Relaxed structures from a DFT study of AlSb (F-43m); in shear on (111) along [1-10]

They can include metastable forms, forms that only their symmetry keeps from distorting, and reference structures, such as a clean host or a free molecule. Many lattices were held, and may come from another functional.

The crystal (1 Al and 1 Sb atoms), relaxed in r2SCAN with its shear strain held at 1.4% and its other strains free:
2
Lattice="-2.1374 -1.2629 3.566 2.2283 -1.2629 3.566 0.0589 2.5196 3.566" pbc="T T T"
Sb 0.04 -0.001 2.674
Al 2.226 -1.263 3.566

The crystal (1 Al and 1 Sb atoms), relaxed in r2SCAN with its shear strain held at 3.5% and its other strains free:
2
Lattice="-2.068 -1.2688 3.5659 2.2956 -1.2688 3.5659 0.1468 2.5143 3.5659" pbc="T T T"
Sb 0.099 -0.006 2.674
Al 2.29 -1.269 3.567

The crystal (1 Al and 1 Sb atoms), relaxed in r2SCAN with its shear strain held at 7% and its other strains free:
2
Lattice="-1.9495 -1.2883 3.5679 2.4034 -1.2883 3.5679 0.2948 2.4986 3.5679" pbc="T T T"
Sb 0.199 -0.019 2.673
Al 2.392 -1.289 3.571

The crystal (1 Al and 1 Sb atoms), relaxed in r2SCAN with its shear strain held at 10.5% and its other strains free:
2
Lattice="-1.8278 -1.321 3.5698 2.5085 -1.321 3.5698 0.4425 2.4724 3.5698" pbc="T T T"
Sb 0.298 -0.042 2.672
Al 2.491 -1.322 3.575

The crystal (1 Al and 1 Sb atoms), relaxed in r2SCAN with its shear strain held at 14% and its other strains free:
2
Lattice="-1.7057 -1.3676 3.5713 2.61 -1.3676 3.5713 0.5933 2.433 3.5713" pbc="T T T"
Sb 0.397 -0.075 2.669
Al 2.588 -1.368 3.581

The crystal (1 Al and 1 Sb atoms), relaxed in r2SCAN with its shear strain held at 17.5% and its other strains free:
2
Lattice="-1.5809 -1.4235 3.5724 2.7088 -1.4235 3.5724 0.744 2.3859 3.5724" pbc="T T T"
Sb 0.496 -0.114 2.664
Al 2.681 -1.425 3.588

The crystal (1 Al and 1 Sb atoms), relaxed in r2SCAN with its shear strain held at 21% and its other strains free:
2
Lattice="-1.4566 -1.4848 3.5698 2.8072 -1.4848 3.5698 0.8957 2.3323 3.5698" pbc="T T T"
Sb 0.595 -0.159 2.656
Al 2.774 -1.486 3.591

The crystal (1 Al and 1 Sb atoms), relaxed in r2SCAN with its shear strain held at 24.5% and its other strains free:
2
Lattice="-1.3312 -1.5552 3.5628 2.9039 -1.5552 3.5628 1.0479 2.2704 3.5628" pbc="T T T"
Sb 0.694 -0.21 2.644
Al 2.865 -1.556 3.591

The crystal (1 Al and 1 Sb atoms), relaxed in r2SCAN with its shear strain held at 28% and its other strains free:
2
Lattice="-1.2041 -1.6327 3.5498 2.9995 -1.6327 3.5498 1.1997 2.2023 3.5498" pbc="T T T"
Sb 0.795 -0.266 2.626
Al 2.953 -1.633 3.586

The crystal (1 Al and 1 Sb atoms), relaxed in r2SCAN with its shear strain held at 35% and its other strains free:
2
Lattice="-0.9454 -1.7911 3.5099 3.1947 -1.7911 3.5099 1.4945 2.0574 3.5099" pbc="T T T"
Sb 1 -0.383 2.573
Al 3.13 -1.789 3.569

The crystal (1 Al and 1 Sb atoms), relaxed in r2SCAN with its shear strain held at 31.5% and its other strains free:
2
Lattice="-1.0759 -1.7103 3.5331 3.0967 -1.7103 3.5331 1.3486 2.1317 3.5331" pbc="T T T"
Sb 0.897 -0.323 2.603
Al 3.042 -1.709 3.58

The crystal (1 Al and 1 Sb atoms), relaxed in PBEsol with its shear strain held at 1.4% and its other strains free:
2
Lattice="-2.1309 -1.2591 3.5557 2.2223 -1.2591 3.5557 0.0579 2.5125 3.5557" pbc="T T T"
Sb 0.04 -0.001 2.667
Al 2.219 -1.259 3.556

The crystal (1 Al and 1 Sb atoms), relaxed in PBEsol with its shear strain held at 3.5% and its other strains free:
2
Lattice="-2.0622 -1.265 3.5558 2.2888 -1.265 3.5558 0.1467 2.5071 3.5558" pbc="T T T"
Sb 0.1 -0.006 2.666
Al 2.283 -1.265 3.556

The crystal (1 Al and 1 Sb atoms), relaxed in PBEsol with its shear strain held at 7% and its other strains free:
2
Lattice="-1.9439 -1.2869 3.5571 2.3955 -1.2869 3.5571 0.295 2.4901 3.5571" pbc="T T T"
Sb 0.199 -0.021 2.665
Al 2.383 -1.287 3.56

The crystal (1 Al and 1 Sb atoms), relaxed in PBEsol with its shear strain held at 10.5% and its other strains free:
2
Lattice="-1.8231 -1.3212 3.5597 2.4991 -1.3212 3.5597 0.4439 2.4609 3.5597" pbc="T T T"
Sb 0.298 -0.045 2.663
Al 2.481 -1.322 3.566

The crystal (1 Al and 1 Sb atoms), relaxed in PBEsol with its shear strain held at 14% and its other strains free:
2
Lattice="-1.7009 -1.3703 3.5607 2.5983 -1.3703 3.5607 0.5958 2.4203 3.5607" pbc="T T T"
Sb 0.397 -0.079 2.66
Al 2.575 -1.371 3.572

The crystal (1 Al and 1 Sb atoms), relaxed in PBEsol with its shear strain held at 17.5% and its other strains free:
2
Lattice="-1.5764 -1.4293 3.559 2.6968 -1.4293 3.559 0.7461 2.3697 3.559" pbc="T T T"
Sb 0.496 -0.122 2.653
Al 2.667 -1.43 3.575

The crystal (1 Al and 1 Sb atoms), relaxed in PBEsol with its shear strain held at 21% and its other strains free:
2
Lattice="-1.4509 -1.4998 3.5528 2.7918 -1.4998 3.5528 0.8988 2.3087 3.5528" pbc="T T T"
Sb 0.596 -0.173 2.641
Al 2.756 -1.5 3.576

The crystal (1 Al and 1 Sb atoms), relaxed in PBEsol with its shear strain held at 28% and its other strains free:
2
Lattice="-1.1983 -1.6647 3.5223 2.9788 -1.6647 3.5223 1.2058 2.1602 3.5223" pbc="T T T"
Sb 0.798 -0.295 2.6
Al 2.927 -1.662 3.564

The crystal (1 Al and 1 Sb atoms), relaxed in PBEsol with its shear strain held at 31.5% and its other strains free:
2
Lattice="-1.0712 -1.7577 3.4976 3.0715 -1.7577 3.4976 1.3594 2.0736 3.4976" pbc="T T T"
Sb 0.9 -0.365 2.57
Al 3.011 -1.753 3.551

The crystal (1 Al and 1 Sb atoms), relaxed in PBEsol with its shear strain held at 24.5% and its other strains free:
2
Lattice="-1.3242 -1.5789 3.5408 2.8862 -1.5789 3.5408 1.051 2.238 3.5408" pbc="T T T"
Sb 0.697 -0.231 2.624
Al 2.842 -1.578 3.572

The crystal (1 Al and 1 Sb atoms), relaxed in RPBE with its shear strain held at 1.4% and its other strains free:
2
Lattice="-2.173 -1.2812 3.623 2.2651 -1.2812 3.623 0.0601 2.5616 3.623" pbc="T T T"
Sb 0.04 0 2.717
Al 2.263 -1.281 3.623

The crystal (1 Al and 1 Sb atoms), relaxed in RPBE with its shear strain held at 3.5% and its other strains free:
2
Lattice="-2.101 -1.2896 3.6244 2.3327 -1.2896 3.6244 0.1487 2.5546 3.6244" pbc="T T T"
Sb 0.101 -0.006 2.717
Al 2.327 -1.289 3.625

The crystal (1 Al and 1 Sb atoms), relaxed in RPBE with its shear strain held at 7% and its other strains free:
2
Lattice="-1.9799 -1.3065 3.6259 2.4443 -1.3065 3.6259 0.2965 2.5411 3.6259" pbc="T T T"
Sb 0.202 -0.018 2.717
Al 2.433 -1.307 3.629

The crystal (1 Al and 1 Sb atoms), relaxed in RPBE with its shear strain held at 10.5% and its other strains free:
2
Lattice="-1.8566 -1.3381 3.6281 2.5513 -1.3381 3.6281 0.4466 2.5156 3.6281" pbc="T T T"
Sb 0.302 -0.039 2.715
Al 2.534 -1.339 3.634

The crystal (1 Al and 1 Sb atoms), relaxed in RPBE with its shear strain held at 14% and its other strains free:
2
Lattice="-1.7312 -1.3811 3.6309 2.6567 -1.3811 3.6309 0.5963 2.4787 3.6309" pbc="T T T"
Sb 0.403 -0.07 2.713
Al 2.634 -1.382 3.641

The crystal (1 Al and 1 Sb atoms), relaxed in RPBE with its shear strain held at 17.5% and its other strains free:
2
Lattice="-1.6055 -1.4318 3.6311 2.7596 -1.4318 3.6311 0.7481 2.4348 3.6311" pbc="T T T"
Sb 0.504 -0.107 2.708
Al 2.731 -1.433 3.646

The crystal (1 Al and 1 Sb atoms), relaxed in RPBE with its shear strain held at 21% and its other strains free:
2
Lattice="-1.4765 -1.4937 3.6303 2.8579 -1.4937 3.6303 0.9013 2.3833 3.6303" pbc="T T T"
Sb 0.604 -0.149 2.701
Al 2.824 -1.495 3.652

The crystal (1 Al and 1 Sb atoms), relaxed in RPBE with its shear strain held at 24.5% and its other strains free:
2
Lattice="-1.3468 -1.5625 3.6236 2.9563 -1.5625 3.6236 1.0536 2.3234 3.6236" pbc="T T T"
Sb 0.706 -0.199 2.689
Al 2.916 -1.564 3.652

The crystal (1 Al and 1 Sb atoms), relaxed in RPBE with its shear strain held at 31.5% and its other strains free:
2
Lattice="-1.0832 -1.7158 3.5908 3.1525 -1.7158 3.5908 1.3546 2.1854 3.5908" pbc="T T T"
Sb 0.915 -0.311 2.645
Al 3.093 -1.716 3.639

The crystal (1 Al and 1 Sb atoms), relaxed in RPBE with its shear strain held at 28% and its other strains free:
2
Lattice="-1.2156 -1.6372 3.611 3.0546 -1.6372 3.611 1.2046 2.2559 3.611" pbc="T T T"
Sb 0.81 -0.254 2.671
Al 3.005 -1.638 3.649
